First-principles data

We ran HSE06 on a (001) film of Pt2NiCu3 (about 11 Å thick (on the ordered crystal's own axes), with Fe for the outermost Cu) (remark: doubtful) and found that its D(E) averaged from about 0.2 eV below to about 0.2 eV above E_F is 0.314 states/eV per atom and its spin polarization P close to the Fermi level is -38.48 %.
When a (001) film of TiIn (t_film ≈ 10 Å, surface ∥ parent {10-10}_hex) is calculated with r²SCAN (remark: doubtful: the cells may be in different spin or electronic states, so their differences needn't come from the stated change), the D(E) averaged from about 0.2 eV below to about 0.2 eV above E_F is 1.339 states/eV per atom.